As3N4O4Sb (P1, #1); DFT-r2SCAN; average distance from As to its 4 nearest neighbors 1.754 Å
MgSnP2O8 (C2/m); DFT (LDA); calculated electronic band gap 2.8 eV
F8LaSr2 (Immm, #71), (001) surface plane, t_film = 18.2 Å; DFT-PBEsol; density of electronic states g(E) within roughly 0.2 eV on either side of the Fermi level 0.587 states/eV per atom
AlGaLaZn2 (Imm2, #44), (100) surface plane, t_film = 10.5 Å; DFT-r2SCAN; surface energy σ 1.3 J/m2
S3Se2TeZr3 (P3m1, #156), P_Se (site 2 of 2), 12.5% P-doped; r2SCAN+D3(BJ); density of electronic states g(E) within roughly 0.4 eV on either side of the Fermi level 0.127 states/eV per atom
α-quartz SiO2 (P3221), Ir substituting for Si, 1 in 9; MACE-MPA-0 (machine-learned potential) (remark: doubtful); substitution energy 9.6 eV
Ca2Pd3Sb2 (C2/m), neutral Pd vacancy (6-fold site), 28-atom cell, from the pure elements; DFT-PBEsol; E_f 1.3 eV
AgCl6KRu (P312, #149), Se_Cl, 16.7% Se-doped; HSE03; calculated largest Eg near the Fermi energy 1.094 eV; calculated E_LUMO − E_HOMO 0.966 eV; net spin magnetisation per cell 1 μB; largest local magnetic moment (spin contribution) 0.978 μB
AuCuSn2 (P-1, #2), Ga_Sn (site 3 of 3), substituted fraction x = 1/12; DFT-r2SCAN; a-axis length 4.259 Å; b-axis lattice constant 5.257 Å; unit cell dimension c 11.15 Å; ⟨dNN⟩ (dopant site, 6-fold coordination) 2.697 Å; relative change in volume per atom -1.563 %
2H-MoSe2, Ge_Mo, substituted fraction x = 1/8; DFT (LDA) (remark: doubtful); net spin magnetisation per cell 0.327 μB; largest local magnetic moment (spin contribution) 0.070 μB
L12 Al3Zr, Nb_Zr, substituted fraction x = 1/8; DFT-r2SCAN; density of electronic states g(E) within roughly 0.4 eV on either side of the Fermi level 0.428 states/eV per atom
La4MnOSe6 (P6_3mc, #186), Sb_Se (5-fold site), substituted fraction x = 1/12; DFT-PBEsol; substitution energy 2.3 eV
InLiO7P2 (P2_1, #4), Li_i^×, 44-site supercell, all Δμ = 0 relative to the elemental phases; optB88-vdW (remark: doubtful: it includes the strain energy of another functional's geometry); E_f -0.9 eV
InGa2AlP4 (P3m1); DFT (LDA); calculated largest Eg near the Fermi energy 0.933 eV; calculated E_LUMO − E_HOMO 0.933 eV
CaPt2Y (Fm-3m, #225), (110) surface plane, t_film = 9.7 Å; HSEsol (remark: doubtful: it includes the strain energy of another functional's geometry); surface energy σ 1.0 J/m2
SnGe3PbC5 (R3m); rVV10; formation energy from the elements 0.9 eV per atom
GeV5 (Cmmm, #65), (100) surface plane, t_film = 6.2 Å; DFT-HSE06; calculated electronic band gap 0.0 eV
PbSe2Sn (P4/nmm, #129), (100) surface plane, t_film = 8.7 Å; DFT-PBEsol; surface energy σ 0.3 J/m2
Rh3In3Ga (R-3m); DFT-PBEsol; density of electronic states g(E) within roughly 0.4 eV on either side of the Fermi level 0.502 states/eV per atom; isotropic shear modulus μ (Hill approximation) 43.55 GPa; polycrystalline Young's modulus (Hill) 119.1 GPa; C11 234.9 GPa; C12 118.9 GPa; C13 98.30 GPa
Al2Co2Cu (I4/mmm, #139), V_Cu^×, 25-site supercell; DFT (LDA); density of electronic states g(E) within roughly 0.4 eV on either side of the Fermi level 0.778 states/eV per atom; spin polarization near EF -49.49 %; net spin magnetisation per cell 11.53 μB; largest local magnetic moment (spin contribution) 1.204 μB
Pt2CuAl (Pmmm); DFT-r2SCAN; a-axis length 2.839 Å; b-axis lattice constant 3.433 Å; unit cell dimension c 5.642 Å; ρ 14.51 g/cm^3; avg. NN distance rNN 2.635 Å; average distance from Pt to its 12 nearest neighbors 2.701 Å
Ca2YAg (P4mm), neutral Ag vacancy, 32-atom cell, from the pure elements; MS-B86bl (remark: doubtful: it includes the strain energy of another functional's geometry); E_f 1.3 eV
Pt5Se9Te (Cm), sheet, 1 layer; r2SCAN+D3(BJ); calculated Eg^dir 1.290 eV
Ga5PtRh4 (P4/mmm, #123), (110) surface plane, t_film = 8.3 Å; DFT-HSE06; calculated electronic band gap 0.0 eV
In2Se4SnY (P2/m, #10), Sb_Sn, substituted fraction x = 1/4; DFT-r2SCAN; density of electronic states g(E) within roughly 0.4 eV on either side of the Fermi level 0.230 states/eV per atom
Fe2Mn5Ni3 (P4/mmm, #123); DFT (LDA); magnetic moment per atom 1.9 μ_B/atom
BiCaPd, film with its surfaces parallel to the (110) planes, ~7 Å thick, outermost Ca replaced by La; DFT (LDA); workfunction 3.8 eV
Ge2Ru2Sc (I4/mmm, #139); SG4; density of electronic states g(E) within roughly 0.4 eV on either side of the Fermi level 0.569 states/eV per atom
Ag5Al3 (C2/m, #12); PET-OMat-S (machine-learned potential); average volume per atom 17 Å^3/atom
Ag2F6Ti (P-31m, #162); DFT-r2SCAN; a-axis length 5.490 Å; unit cell dimension c 4.969 Å
PdSi2Zr2 (Immm, #71), Pd_Si^×, 35-site supercell, all Δμ = 0 relative to the elemental phases; DFT-r2SCAN; E_f 1.3 eV
Pt2S3Se5V2 (Cm, #8); r2SCAN+rVV10; calculated E_LUMO − E_HOMO 0.139 eV